Simulation summary

Calculations on Zn replacing Si (next to 4 Pd and 4 Pt) in Pt₂Pd₂GeSi (space group Cm) (1-in-6 replacement) with DFT (PBEsol) yield a cell length a of 6.969 Å, a lattice parameter b of 4.079 Å, a c of 13.54 Å, a mean distance between the dopant and its 8 nearest neighbours of 2.516 Å and an atomic volume change ΔΩ/Ω0 of 0.161 %.
With DFT (PBEsol), we obtain for Cu₃Al (space group P2₁/m) an electronic DOS in a window of about ±0.2 eV centered on the Fermi energy of 0.274 states/eV per atom.